{"compound": "CeNaPo2", "space_group": "No. 166", "method": "r2SCAN+rVV10", "ΔHf [eV/atom]": -1.30}
{"compound": "calcium titanium nitride CaTiN2", "space_group": "No. 166", "method": "DFT-r2SCAN", "ΔHf [eV/atom]": -1.60}
{"compound": "NiSiF6", "space_group": "P-31c", "method": "r2SCAN+U", "ΔHf [eV/atom]": -2.99}
{"compound": "niobium cobalt gallium antimonide Nb2Co2GaSb", "space_group": "No. 122", "method": "DFT-r2SCAN", "ΔHf [eV/atom]": -0.39}
{"compound": "Sr6N3H2I", "space_group": "No. 164", "method": "DFT-r2SCAN", "ΔHf [eV/atom]": -0.93}
{"compound": "intermetallic Ba2AgGa2", "space_group": "No. 12", "method": "DFT-r2SCAN", "ΔHf [eV/atom]": -0.40}
{"compound": "intermetallic Sc6Ag5Au", "space_group": "No. 65", "method": "DFT-r2SCAN", "ΔHf [eV/atom]": -0.37}
{"compound": "Nb3S4", "space_group": "P-3m1", "method": "r2SCAN+rVV10", "ΔHf [eV/atom]": -1.26}
{"compound": "RhPdSb", "space_group": "P4/nmm", "method": "DFT-r2SCAN", "ΔHf [eV/atom]": -0.46}
{"compound": "francium thallium chloride Fr5TlCl6", "space_group": "No. 12", "method": "r2SCAN+rVV10", "ΔHf [eV/atom]": -2.04}
{"compound": "intermetallic Zr2Ti5NbCo2", "space_group": "No. 127", "method": "DFT-r2SCAN", "ΔHf [eV/atom]": -0.09}
{"compound": "1T-chromium diselenide", "method": "r2SCAN+rVV10", "ΔHf [eV/atom]": -0.65}